Computed values

Q: What does r2SCAN+rVV10 give for Rb₄Pb₃Sn (I4̄)?
A: The net magnetic moment μ is 0.00 μB per atom.

Task: estimate the r²SCAN result for MgAlON (Pca2₁).
Answer: net magnetic moment μ 0.00 μB per atom

Task: estimate the r²SCAN result for BaZnAs₂O₅ (P3₂21).
Answer: net magnetic moment μ 0.00 μB per atom

Task: estimate the r2SCAN+rVV10 result for Cs4TlCl6 (P4/mnc).
Answer: net magnetic moment μ 0.00 μB per atom

Q: What does r²SCAN give for Li₆Mn₂ON₂S (R3m)?
A: The net magnetic moment μ is 0.00 μB per atom.

Task: estimate the r2SCAN+U+rVV10 result for MnSeO3 (Pnma).
Answer: net magnetic moment μ 0.00 μB per atom

Task: estimate the r2SCAN+rVV10 result for CdGaAsO (P2₁/c).
Answer: net magnetic moment μ 0.00 μB per atom

Q: What does r²SCAN give for InAl₃P₄ (P4̄3m)?
A: The net magnetic moment μ is 0.00 μB per atom.

Q: What does r2SCAN+U give for YNiNbO₅ (Pc) (remark: the magnetic order is undecided)?
A: The net magnetic moment μ is 0.25 μB per atom.

Q: What does r2SCAN+rVV10 give for Cr₂SnSe₅ (C2) (remark: the magnetic order is undecided)?
A: The net magnetic moment μ is 0.19 μB per atom.

Task: estimate the r2SCAN+U result for Ti₂GeO₅ (Pnma).
Answer: net magnetic moment μ 0.00 μB per atom

Task: estimate the r²SCAN result for Sc₂Ga₃N₅ (P3m1) (remark: the magnetic order is undecided).
Answer: net magnetic moment μ 0.01 μB per atom

Task: estimate the r²SCAN result for MnGaAs₂ (I4̄2d).
Answer: net magnetic moment μ 1.00 μB per atom

Task: estimate the r2SCAN+rVV10 result for Mo₂Mn₃Si (P6₃/mmc).
Answer: net magnetic moment μ 0.00 μB per atom

Q: What does r²SCAN give for MgB₁₂H₉ (P3̄m1)?
A: The net magnetic moment μ is 0.00 μB per atom.

Task: estimate the r2SCAN+rVV10 result for YAu₃S₃ (R3̄c).
Answer: net magnetic moment μ 0.00 μB per atom